Ti2Ni2Al [P4/mbm], Cu substituting for Ni, 1 in 12 / HSE / density of states within about 0.4 eV of the Fermi level 0.431 states/eV per atom
Mn$_6$CN$_2$ [P-31m, no. 162] / HSE / density of states within about 0.4 eV of the Fermi level 0.362 states/eV per atom / spin polarisation near the Fermi level -29.01 % / largest spin moment on one atom 3.085 μB
TaW2MoS8 [P1] / optB88-vdW / density of states within about 0.4 eV of the Fermi level 0.264 states/eV per atom
CrCo$_4$ [C2/m, no. 12], neutral cobalt monovacancy ($\mathrm{V_{Co}}$), 30-atom cell / r²SCAN (remark: doubtful: the cells may be in different spin or electronic states, so their differences needn't come from the stated change) / density of states within about 0.4 eV of the Fermi level 0.948 states/eV per atom / spin polarisation near the Fermi level -34.73 % / net spin moment of the cell 37.3 μB / largest spin moment on one atom 2.772 μB
LaCoIr [Imma, no. 74], platinum substitutional on cobalt ($\mathrm{Pt_{Co}}$), 25% Pt / r²SCAN / density of states within about 0.4 eV of the Fermi level 0.881 states/eV per atom
TiRh$_2$Ni [P4/mmm, no. 123], neutral nickel-on-titanium antisite ($\mathrm{Ni_{Ti}}$), 32-atom cell / GGA-PBEsol / density of states within about 0.4 eV of the Fermi level 1.061 states/eV per atom / spin polarisation near the Fermi level -2.40 % / net spin moment of the cell 1.395 μB / largest spin moment on one atom 0.472 μB
AlB$_6$N$_4$P$_3$ [R3m, no. 160], silicon substitutional on phosphorus ($\mathrm{Si_{P}}$) (site 2 of 3), 11.1% Si / GGA-PBEsol / density of states within about 0.4 eV of the Fermi level 0.057 states/eV per atom
Bi2CuO4 [I4/mmm], Al substituting for Cu, 1 in 5 / GGA-PBEsol / density of states within about 0.4 eV of the Fermi level 0.101 states/eV per atom
YScAsSe [R3m, no. 160], neutral arsenic monovacancy ($\mathrm{V_{As}}$), 28-atom cell / mBEEF / density of states within about 0.4 eV of the Fermi level 0.510 states/eV per atom
LaIr3Pt2 [P6/mmm], K substituting for La, 1 in 6 / r²SCAN / density of states within about 0.4 eV of the Fermi level 0.815 states/eV per atom
Sr$_2$AuGa$_4$Ge$_3$ [P-4m2, no. 115], cadmium substitutional on gold ($\mathrm{Cd_{Au}}$), 1 in 4 / r²SCAN / density of states within about 0.4 eV of the Fermi level 0.288 states/eV per atom
MgScCu$_4$ [F-43m, no. 216], silver substitutional on magnesium ($\mathrm{Ag_{Mg}}$), 25% Ag / HSE / density of states within about 0.4 eV of the Fermi level 0.390 states/eV per atom
FeCoNiAl [F-43m, no. 216], ruthenium substitutional on cobalt ($\mathrm{Ru_{Co}}$), 1 in 8 / r²SCAN / density of states within about 0.4 eV of the Fermi level 0.595 states/eV per atom / spin polarisation near the Fermi level -51.94 % / largest spin moment on one atom 3.187 μB
ScHf$_6$N$_8$ [Fm-3m, no. 225] / LAK / density of states within about 0.4 eV of the Fermi level 0.149 states/eV per atom
K3ScTa2O9 [P-3m1], neutral O vacancy (next to 2 Ta), 30-atom cell / HSE / density of states within about 0.4 eV of the Fermi level 0.292 states/eV per atom
ScAg$_2$In$_4$ [P4/mmm, no. 123] / HSE / density of states within about 0.4 eV of the Fermi level 0.309 states/eV per atom
TiNb14Al [P4/mmm], neutral Nb vacancy (site 4 of 5), 32-atom cell / GGA-PBEsol / density of states within about 0.4 eV of the Fermi level 1.076 states/eV per atom
IrCoNi4Al6 [Fmm2], Ga substituting for Al (next to 6 Al, 2 Co, 2 Ir and 4 Ni), 1 in 12 / r²SCAN / density of states within about 0.4 eV of the Fermi level 0.473 states/eV per atom
ordered SrPdSi$_{1.5}$Ge$_{1.5}$ [C2, no. 5] / LDA / density of states within about 0.4 eV of the Fermi level 0.346 states/eV per atom
Ti$_7$RhAl$_4$C$_4$ [Aem2, no. 39], far pair / SCAN / density of states within about 0.4 eV of the Fermi level 0.553 states/eV per atom
WNbCo$_3$Al$_3$ [P4mm, no. 99] / MS1 (remark: doubtful: a missing or small moment may come from starting with too little spin, or none) / density of states within about 0.4 eV of the Fermi level 0.782 states/eV per atom
Y$_3$CoAl$_3$Si$_2$ [P31m, no. 157], neutral cobalt-on-silicon antisite ($\mathrm{Co_{Si}}$), 27-atom cell / HSE / density of states within about 0.4 eV of the Fermi level 0.269 states/eV per atom
In$_3$Te$_4$ [R-3m, no. 166] / HSE / density of states within about 0.4 eV of the Fermi level 0.194 states/eV per atom
CaMgGa$_2$ [P4/mmm, no. 123], aluminum substitutional on magnesium ($\mathrm{Al_{Mg}}$), 1 in 8 / PBEsol+SOC / density of states within about 0.4 eV of the Fermi level 0.346 states/eV per atom
NbTi$_3$O$_8$ [Immm, no. 71], neutral titanium monovacancy ($\mathrm{V_{Ti}}$) (site 2 of 2), 36-atom cell / OFR2 / density of states within about 0.4 eV of the Fermi level 0.270 states/eV per atom
TaPd [P4/nmm, no. 129], lead substitutional on tantalum ($\mathrm{Pb_{Ta}}$), 1 in 16 / MS-PBEl / density of states within about 0.4 eV of the Fermi level 0.496 states/eV per atom
Cr4BiSe8 [R-3m], Al substituting for Cr (site 1 of 2), 1 in 8 / r²SCAN / density of states within about 0.4 eV of the Fermi level 0.336 states/eV per atom / spin polarisation near the Fermi level 71.58 % / net spin moment of the cell 19.21 μB / largest spin moment on one atom 3.216 μB
LaFeIn$_5$ [P4/mmm, no. 123], mercury substitutional on indium ($\mathrm{Hg_{In}}$) (12-fold site), 1 in 20 / r²SCAN (remark: not the ground state) / density of states within about 0.4 eV of the Fermi level 0.527 states/eV per atom / spin polarisation near the Fermi level -20.47 % / net spin moment of the cell 8.451 μB / largest spin moment on one atom 2.545 μB
NaCl-type indium monoselenide / r²SCAN / density of states within about 0.4 eV of the Fermi level 0.424 states/eV per atom
ordered SrRhGe$_{0.5}$Si$_{0.5}$ [P4mm, no. 99], neutral silicon self-interstitial ($\mathrm{Si_{i}}$), 24-atom cell / HSE / density of states within about 0.4 eV of the Fermi level 0.340 states/eV per atom
SnGe$_{14}$C [P3m1, no. 156] / HSE / density of states within about 0.4 eV of the Fermi level 0.043 states/eV per atom
V3Mo3Sb2 [R32] / LDA / density of states within about 0.4 eV of the Fermi level 0.644 states/eV per atom